Calculated properties

reaction Ru(CH2CHCHCH2)(PhEt)* + O* → Ru(cyclo[C(CHCH3)CHCHCHCHCH])(CH2CHCHCH2)* + OH* on Ru(10-11), PhEt: ethylbenzene
functional: harmonic transition-state theory on optB88-vdW//rev-vdW-DF2
remark: the same calculation in rev-vdW-DF2 missed its lab check on barriers; the barrier may be far too high, as the path may not begin at the reactant's lowest pose
200 °C forward rate constant per site at unit coverages, log10(k/s⁻¹): -2.2
300 °C forward rate constant per site at unit coverages, log10(k/s⁻¹): 0.4
400 °C forward rate constant per site at unit coverages, log10(k/s⁻¹): 2.3

the reaction AlH3Cl* + TiCl3* → TiHCl3* + AlH2Cl* on Al-terminated Al3Ti(110)
functional: harmonic transition-state theory on optB88-vdW//rev-vdW-DF2
remark: the same calculation in rev-vdW-DF2 missed its lab check on barriers; the saddle is only one stage's, and another may be higher; DFT didn't follow the whole path
200 °C forward rate constant per site at unit coverages, log10(k/s⁻¹): 7.0
300 °C forward rate constant per site at unit coverages, log10(k/s⁻¹): 8.0
400 °C forward rate constant per site at unit coverages, log10(k/s⁻¹): 8.7
log10 of the reverse rate constant in s⁻¹ at 300 °C, per site at unit coverages: 4.4

the reaction MoO(C6H6)* → Mo(C6H6)* + O* on Mo(321)
functional: harmonic transition-state theory on RPBE//rev-vdW-DF2
remark: only an estimate, as no saddle converged
log10 of the rate constant of the forward reaction in s⁻¹ at 200 °C: 5.6
log10 of the rate constant of the forward reaction in s⁻¹ at 300 °C: 6.9
log10 of the rate constant of the forward reaction in s⁻¹ at 400 °C: 7.8
log10 of the reverse rate constant in s⁻¹ at 300 °C, per site at unit coverages: 9.0

elementary step CH2CHCH2* → CH2CCH2* + H* on the Si-terminated (011) surface of MnP-type RhSi (axes b < a < c)
functional: harmonic transition-state theory on optB88-vdW//rev-vdW-DF2
remark: the same calculation in rev-vdW-DF2 missed its lab check on barriers
log10 of the rate constant of the forward reaction in s⁻¹ at 200 °C: -0.5
log10 of the rate constant of the forward reaction in s⁻¹ at 300 °C: 1.8
log10 of the rate constant of the forward reaction in s⁻¹ at 400 °C: 3.4
log10 of the reverse rate constant in s⁻¹ at 300 °C, per site at unit coverages: 5.4